DFT results

With r²SCAN ΔSCF on r²SCAN+rVV10 geometries, we obtain for a C atom (in C9H21O3Ti; bonded to 3 H and C; one of 6 alike) of the adsorbed product of the step O-H* + Ti(OiPr)4 → O-Ti(OiPr)3* + iPrOH on chlorinated α-Al2O3(0001) surface holding 5.1 bridging OH and 5.1 terminal Cl per nm² (at a coverage of 0.73/nm²) (remark: its lab check passed, but had no case like this; the product may have lower forms) a core-level C 1s binding energy (from the vacuum level of the adsorbate-free surface, calibrated to one measured line) of 291.22 eV. With HSE06 ΔSCF on r²SCAN+rVV10 geometries, we obtain for a C atom (bonded to 2 C and Si) of intact adsorbed SiPh(OMe)3 on dried amorphous SiO2, with strained, exposed Si and 1.4 free OH per nm² (coverage 0.69 per nm²) (remark: its lab check passed, but had no case like this; one small patch, and a learned potential made the glass; the surface is metastable, as it has a lower form; at best metastable, as a reacted form is lower) a core-level C 1s binding energy (from the vacuum level of the adsorbate-free surface, calibrated to one measured line) of 290.57 eV. With r²SCAN ΔSCF on r²SCAN+rVV10 geometries, we obtain for a C atom (in CH3; bonded to 3 H, and to Ge of the surface) of reacted GaMe3 (split into C2H6ClGa (with Cl from the slab, on Cl) and CH3 (on Ge)) on chlorine-passivated Si0.5Ge0.5(100)-2×1 surface (one Cl on each dimer atom) (at a coverage of 0.82/nm²) (remark: its lab check passed, but had no case like this; one random arrangement of the alloy; other products may be lower) a core-level C 1s binding energy (from the vacuum level of the adsorbate-free surface, calibrated to one measured line) of 289.40 eV. Calculations on a C atom (bonded to O and Co, and to Ir of the surface; one of 2 alike) of intact adsorbed CoCp(CO)2 on Ir(111) with a quarter monolayer of O adsorbed at fcc hollows in a (2×2) pattern (at a coverage of 0.98/nm²) with RPBE ΔSCF on r²SCAN+rVV10 geometries (remark: its lab check passed, but had no case like this; at best metastable, as a reacted form is lower; a bond of the surface opens) yield a core-level C 1s binding energy (from the Fermi level, calibrated to one measured line) of 285.70 eV. Calculations on a C atom (in C6O6W; bonded to O and W, and to N of the surface) of reacted W(CO)6 (turned into C6H2NO6W (with NH2 from the slab, on Hf)) on aminated m-HfO2(001) with 3.8 bridging NH2/nm² and 3.8 bridging OH/nm² (at a coverage of 0.95/nm²) with r²SCAN ΔSCF on r²SCAN+rVV10 geometries (remark: its lab check passed, but had no case like this; the surface is metastable, as it has a lower form; other products may be lower; less sure, as electrons probably drifted into a level that the hole pulls down) yield a core-level C 1s binding energy (from the vacuum level of the adsorbate-free surface, calibrated to one measured line) of 291.40 eV. With HSE06 ΔSCF on r²SCAN+rVV10 geometries, we obtain for a C atom (in C6H6N; bonded to N and 2 C) of reacted aniline (split into C6H6N (on Si) and H (on N)) on bare β-Si3N4(10-10) (coverage 0.76 per nm²) (remark: its lab check passed, but had no case like this; other products may be lower; less sure, as electrons probably drifted into a level that the hole pulls down) a core-level C 1s binding energy (from the vacuum level of the adsorbate-free surface, calibrated to one measured line) of 292.55 eV. With r²SCAN ΔSCF on r²SCAN+rVV10 geometries, we obtain for a C atom (bonded to 3 H and Zn; one of 2 alike) of intact adsorbed ZnMe2 on clean TiN(100) surface (at a coverage of 0.86/nm²) (remark: its lab check passed, but had no case like this; the hole is probably overscreened in this small cell) a core-level C 1s binding energy (from the Fermi level, calibrated to one measured line) of 284.47 eV. Calculations on a C atom (bonded to H, 2 C and Mo, and to W of the surface; C-C 1.45 to 1.53 Å, C-Mo 2.32 Å, C-surface W 2.33 Å) of intact adsorbed Mo(C6H6)2 on W(110) (clean surface) (at a coverage of 0.88/nm²) with RPBE ΔSCF on r²SCAN+rVV10 geometries (remark: its lab check passed, but had no case like this; partly dissociated, with a bond stretched by over 18%) yield a core-level C 1s binding energy (from the Fermi level, calibrated to one measured line) of 284.31 eV.